amorphous Sb29S38Se33 was studied in r2SCAN+rVV10 (remark: this method failed its lab check; its conductivities tend to be low), where its Allen-Feldman thermal conductivity (100 K) equals 0.128 W/(m K), its Allen-Feldman thermal conductivity (150 K) equals 0.136 W/(m K), its Allen-Feldman thermal conductivity (200 K) equals 0.140 W/(m K), its Allen-Feldman thermal conductivity (250 K) equals 0.142 W/(m K), its Allen-Feldman thermal conductivity (400 K) equals 0.144 W/(m K) and its Allen-Feldman thermal conductivity (500 K) equals 0.145 W/(m K).